Computed values

| Formula | Space group | Theory | Remark | Energy of mixing ΔE_mix (reference states: CdTe and HgTe, both in space group Fm-3m) [meV atom⁻¹] |
|---|---|---|---|---|
| ordered Cd0.25Hg0.75Te | #221 | DFT-LDA | doubtful: the cell and its end members may not have kept one structure | 0.512 |